{"compound": "neutral Ta atom interacting with a neutral Pb atom in vacuum", "system": "collision: head-on, energy: CM frame, electronic state: lowest found", "method": "scalar-relativistic MP2", "remark": "not checked against measurements; lacks spin-orbit coupling, which matters here", "r_min(E = 1 eV) [Å]": 2.054, "r_min(E = 3 eV) [Å]": 1.982, "r_min(E = 10 eV) [Å]": 1.805, "r_min(E = 100 eV) [Å]": 1.285}
{"compound": "neutral Os atom interacting with a neutral Ir atom in vacuum", "system": "collision: head-on, energy: CM frame, electronic state: lowest found", "method": "scalar-relativistic MP2", "remark": "not checked against measurements", "r_min(E = 300 eV) [Å]": 1.000}
{"compound": "an isolated pair of neutral Os and Hg atoms", "system": "lowest electronic state found, head-on collision, by centre-of-mass energy", "method": "scalar-relativistic PBE0", "remark": "not checked against measurements", "r_min(E = 300 eV) [Å]": 1.027, "r_min(E = 1000 eV) [Å]": 0.784, "r_min(E = 3000 eV) [Å]": 0.592}